With PET-OMAD-S (machine-learned potential), we obtain for Ag2AsS4Sn in #1 a G_VRH of 20.28 GPa, a modulus of elasticity (Hill average) of 53.81 GPa, a maximum zone-centre vibrational frequency of the computational cell of 279.2 1/cm, a Poisson's ratio (Voigt–Reuss–Hill average) of 0.327, a vL (polycrystal) of 3.706 km/s and a vt (polycrystal) of 1.880 km/s.

Calculations on MgZnO2 in P3m1 (2 + 2 superlattice) with HSE06 yield a G_VRH of 49.53 GPa, a modulus of elasticity (Hill average) of 132.4 GPa, a Poisson's ratio (Voigt–Reuss–Hill average) of 0.336, a vL (polycrystal) of 6.870 km/s, a vt (polycrystal) of 3.413 km/s and an elastic-constant Debye temperature TD of 499.7 K.

With SevenNet-0 (machine-learned potential), we obtain for Ga4P2AsSb in I-4 a G_VRH of 25.95 GPa, a modulus of elasticity (Hill average) of 68.27 GPa, a C11 of 88.68 GPa, a C12 of 47.48 GPa, a C13 of 48.00 GPa and a C33 of 90.17 GPa.

With MACE-MPA-0 (machine-learned potential), we obtain for the Mg-Ag-In-Hg compound Mg4Ag6InHg in #10 ((1+1) SL) a G_VRH of 15.17 GPa, a modulus of elasticity (Hill average) of 42.05 GPa, a Poisson's ratio (Voigt–Reuss–Hill average) of 0.386, a vL (polycrystal) of 3.247 km/s, a vt (polycrystal) of 1.398 km/s and an elastic-constant Debye temperature TD of 176.5 K.

With MACE-MPA-0 (machine-learned potential), we obtain for the Hf-Co-Ni-Pt compound Hf4Co2NiPt in #6 ((1+1) SL) a G_VRH of 46.41 GPa, a modulus of elasticity (Hill average) of 126.7 GPa, a maximum zone-centre vibrational frequency of the computational cell of 199.5 1/cm, a Poisson's ratio (Voigt–Reuss–Hill average) of 0.365, a vL (polycrystal) of 4.035 km/s and a vt (polycrystal) of 1.862 km/s.

With PBEsol, we obtain for ordered Si0.5Sn0.25Ge0.25 in #115 ((3+3) SL) a G_VRH of 43.05 GPa, a modulus of elasticity (Hill average) of 107.0 GPa, a Poisson's ratio (Voigt–Reuss–Hill average) of 0.243, a Vickers hardness predicted by an empirical model of 6.500 GPa, a vL (polycrystal) of 5.439 km/s and a vt (polycrystal) of 3.171 km/s.

Calculations on ordered Mo1.5W1.5Si in #148 ((2+2) SL) with PET-OMat-S (machine-learned potential) yield a G_VRH of 144.3 GPa, a modulus of elasticity (Hill average) of 365.8 GPa, a Poisson's ratio (Voigt–Reuss–Hill average) of 0.268, a vL (polycrystal) of 6.051 km/s, a vt (polycrystal) of 3.407 km/s and an elastic-constant Debye temperature TD of 458.1 K.

Calculations on HfTi2AlN in Cmcm with PET-OMat-S (machine-learned potential) yield a G_VRH of 95.32 GPa, a modulus of elasticity (Hill average) of 233.2 GPa, a maximum zone-centre vibrational frequency of the computational cell of 569.3 1/cm, a Poisson's ratio (Voigt–Reuss–Hill average) of 0.223, a vL (polycrystal) of 6.175 km/s and a vt (polycrystal) of 3.687 km/s.